DFT results

HSE06 gives the (001) surface of HfTi5Ga6 [Immm] (17.9 Å film) a calculated band gap of 0.00 eV.